{"formula": "tetragonal As1 B1 Ba1 Pt2", "sg": "I4mm, No. 107", "xc": "PBEsol", "volume [Å³ per atom]": 19.5}
{"formula": "tetragonal Ge1 In3", "sg": "I4/mmm, No. 139", "case": "constrained to the In3Sn lattice", "xc": "r²SCAN", "mean distance to the nearest neighbour [Å]": 3.337, "mean distance from the Ge site to its 12 nearest neighbours [Å]": 3.349}
{"formula": "cubic Al1 Cd1 Ir1 Ti1", "sg": "F-43m, No. 216", "xc": "PBEsol+DMFT", "largest lasting moment of a d shell in the paramagnet [μB]": 0.070, "largest instantaneous moment of a d shell [μB]": 1.627}
{"formula": "hexagonal Mn3Ge", "sg": "P63/mmc, No. 194", "case": "+1.6% isotropic strain within the (0001) plane", "measured": "unstrained Mn3Ge (D0_22, I4/mmm): saturation moment per atom = 0.23 μB (298 K, composition Mn3.4Ge)", "xc": "LDA (VWN)", "net moment [μB per atom]": 2.21}
{"formula": "Ti2Ni", "sg": "I4/mmm", "case": "-1.2% biaxial strain in the (001) plane", "xc": "r²SCAN", "calculated band gap [eV]": 0.00}
{"formula": "WF5", "sg": "C2/c", "case": "+2.4% biaxial strain in the (001) plane, other dimensions held", "xc": "rVV10", "density of states within about 0.4 eV of the Fermi level [states/eV per atom]": 0.584, "energy relative to the unstrained cell [meV/atom]": 1.575, "mean in-plane stress, positive in tension [GPa]": 0.682}
{"formula": "rhombohedral Al3 O8 Sc1 Zn2", "sg": "R-3m, No. 166", "xc": "r²SCAN+D3(BJ)-ATM", "remark": "without LO-TO splitting", "top optical phonon [cm⁻¹]": 737}
{"formula": "tetragonal ordered Mo0.625W0.375", "sg": "P4/mmm, No. 123", "xc": "r²SCAN", "resistivity at 300 K [μΩ cm]": 6.0}
{"formula": "AcAg2BS4", "sg": "I222", "case": "-3.6% uniaxial strain along [100]", "xc": "PBEsol", "remark": "without LO-TO splitting", "top optical phonon [cm⁻¹]": 648}
{"formula": "tetragonal Be1 Se2 Zn1", "sg": "P-4m2, No. 115", "xc": "AFQMC", "cohesive energy [eV/atom]": 3.435}
{"formula": "orthorhombic Ag1 Te1 Tl1", "sg": "Pnma, No. 62", "case": "+1.6% biaxial strain parallel to (001), zero out-of-plane strain", "xc": "PBE0", "calculated smallest direct gap [eV]": 1.782}
{"formula": "GaBAsSb", "sg": "I212121", "xc": "PBEsol", "longitudinal speed of sound in a polycrystal [km/s]": 5.292, "transverse speed of sound in a polycrystal [km/s]": 3.181, "elastic Debye temperature [K]": 386.0}